First-principles data

Crystal	Method	Remark	Minimum energy thermochemically required for the reaction at 0 K [eV]
dissociative attachment process e + MoH2F2 → H + MoHF2⁻ in the gas phase	r2SCAN-D4//ωB97X-D3(BJ)	not checked against measurements; a ground state's spin is unsure	1.35